Computed values

Crystal; Symmetry; System; Functional; Remark; Result
Zr4As3; I-43d; neutral vacant Zr site, 28-atom supercell, Zr-rich conditions; r2SCAN; -; E_form 1.47 eV
MgLi2GeS4; I-4; Sb dopant on a Ge site, on 1 of 5 sublattice sites; mTASK; -; "net spin magnetization integrated over the cell 0.992 Bohr magnetons; maximum spin magnetic moment on a single atom 0.143 Bohr magnetons"
RhMnSrGe2; -; thin (100)-oriented layer, thickness of about 8 Å, with substitution of the outermost Mn by Ti; HSE06; -; calculated energy band gap 0.00 eV
FePSe; P21/c; Si dopant on a P site, on 1 of 12 sublattice sites; WC; -; calculated ε(lowest unoccupied) − ε(highest occupied) 0.000 eV
Zn2CdP2; C2/m; -; SOGGA; -; volume 17.5 A^3/atom
MnFe2Co; -; (11-20) film, about 7 Å thick, with Pd for the outermost Mn; r2SCAN; -; net magnetization 2.37 μB per atom
half-Heusler PtTmSb; -; -; r2SCAN; -; calculated energy band gap 0.00 eV
InNiPdY; F-43m; (110) facet, film thickness 9.3 Å; HSEsol+SOC; -; work function φ 3.39 eV
PdIr2Fe; R-3m; (11-20) facet, film thickness 5.4 Å; PBEsol+DMFT; -; calculated energy band gap 0.00 eV
Fe5Hf; F-43m; neutral vacant Hf site, 24-atom supercell, Fe-rich conditions; HSE06; doubtful: it includes the strain energy of another functional's geometry; E_form 4.46 eV
RuSr2NaO6; P21/c; neutral vacant O site (site 2 of 3), simulation box of 40 atoms; HISS; doubtful; calculated largest Eg near the Fermi energy 1.397 eV
Ca5Se4Te; I4/m; -; PBEsol; doubtful; electron effective mass 0.37 m_0
Y3CuGa2Al3; P-62m; (10-10) surface, 6.0 Å film; r2SCAN; -; specific surface energy 1.45 J/m²
Rh2IrW; Amm2; -; vdW-DF-C09; -; mean density of states in a window of roughly ±0.4 eV centred on EF 0.680 states/eV per atom
MnFe2Ni; P-6m2; neutral Fe-on-Ni antisite, 36-atom cell, from the pure elements; r2SCAN+rVV10; -; E_form -0.03 eV
GaPd3Ca2; R-3m; neutral Ga-on-Pd antisite defect, simulation box of 24 atoms; MVS; -; mean density of states in a window of roughly ±0.4 eV centred on EF 0.399 states/eV per atom